Computed values

Compound & Case & Method & Remark & N 1s XPS peak position on a binding-energy scale zeroed at the adsorbate-free surface's vacuum level and calibrated with one measured line [eV] & N 1s BE shift from the substrate signal [eV] & Initial-state component of the N 1s binding energy shift with respect to the substrate line [eV] & Screening component of the substrate-referenced nitrogen 1s binding-energy shift [eV] \\
\hline
(0001) face of beta-Si3N4 bearing 6.0 NH2 and 6.0 NH species per square nanometre & surface N atom (bonded to H and Si, and to Si of the adsorbate; donating an H bond to N; level with the adsorbate-free surface's top heavy atom) beside the adsorbed product of the step N-H* + SiMe3Cl → N-SiMe2Cl* + CH4, surface coverage 0.67 nm⁻² & r2SCAN ΔSCF on r2SCAN+rVV10 geometries & its lab check passed, but had no case like this; the product may have lower forms & 401.23 & 0.81 & 0.41 & 0.40 \\